Computed values

gaseous GeCl3(SMe), name: trichloro(methanethiolato)germane | ωB97X-D3(BJ) | largest Cl-Ge-S angle 112 degrees